Simulation summary

Crystal	Space group	System	Functional	Result
Pt2GeSi2	P6_3/mmc	-	PBEsol	formation energy -0.54 eV per atom
Y3GaO6	R3	-	CHGNet 0.3.0 (machine-learned potential)	shear modulus (Hill average) 42.80 GPa; Young's modulus (Hill average) 116.1 GPa; elastic constant C11 238.5 GPa; elastic constant C12 132.3 GPa; elastic constant C13 93.01 GPa; elastic constant C33 151.8 GPa
Ga3NAs2	P3m1	-	OFR2	formation energy -0.19 eV per atom
Ba2GaTaO6	Fm-3m	-	SevenNet-l3i5 (machine-learned potential)	bulk modulus 148 GPa
In6WO12	R-3	-1.5% biaxial strain in the (11-20) plane	CAM-B3LYP	calculated smallest direct gap 6.931 eV
intermetallic YAgSn	P6_3mc	biaxially strained by +3.6% in the (0001) plane	r2SCAN	strain normal to the (0001) plane -2.104 %
intermetallic Nb11Ru	Immm	+3% [010] uniaxial strain	r2SCAN	density of states within about 0.4 eV of the Fermi level 1.087 states/eV per atom; energy relative to the unstrained cell 9.672 meV/atom; uniaxial stress, positive in tension 5.874 GPa
strontium manganese nickel germanide (SrMnNiGe2)	C2	-	PBEsol	magnetic moment 0.30 μB per atom